Calculated properties

## η-AuSn4 (space group No. 68), (001) surface plane, thickness t = 10.0 Å
DFT (PBE) results
mean nearest-neighbour (NN) spacing: 2.827 Å
z_max − z_min of the slab's atomic positions: 8.927 Å
separation of the closest pair of atoms: 2.769 Å

## WGeSi (space group No. 63), (100) surface plane, thickness t = 9.3 Å
DFT (PBE) results
mean nearest-neighbour (NN) spacing: 2.550 Å
z_max − z_min of the slab's atomic positions: 7.522 Å
separation of the closest pair of atoms: 2.529 Å

## Hf2ZrS5Te (space group No. 8), 2D slab, number of layers: 2
PBE+D3(BJ) results
mean nearest-neighbour (NN) spacing: 2.567 Å
thickness d from the bottommost to the topmost atom: 9.441 Å
mean spacing of neighbouring layers: 6.071 Å

## cerium(IV) oxide (CeO2) (space group No. 141), (100) surface plane, thickness t = 8.5 Å
DFT-LDA results
mean nearest-neighbour (NN) spacing: 2.127 Å
z_max − z_min of the slab's atomic positions: 6.510 Å
separation of the closest pair of atoms: 2.028 Å